DFT results

[r2SCAN] CaTiNbIr2 (I-4m2, No. 119), neutral Ca vacancy defect (Vac_{Ca}), relative to the pure elements, supercell of 25 atoms: energy of formation = 3.64 eV
[vdW-DF2] W3MoN4 (Pmn21, No. 31), neutral N vacancy defect (Vac_{N}) (next to 1 Mo and 5 W), relative to the pure elements, supercell of 32 atoms (remark: doubtful: it includes the strain energy of another functional's geometry): energy of formation = -0.63 eV
[optPBE-vdW] Y8CTe3S3 (R-3m, No. 166), neutral Te vacancy defect (Vac_{Te}), relative to the pure elements, supercell of 30 atoms (remark: doubtful: it includes the strain energy of another functional's geometry): energy of formation = 3.38 eV
[optPBE-vdW] Ba3In3Ga2 (P63/mmc, No. 194), neutral antisite In on the Ga sublattice (In_{Ga}), relative to the pure elements, supercell of 32 atoms (remark: doubtful: it includes the strain energy of another functional's geometry): energy of formation = 0.03 eV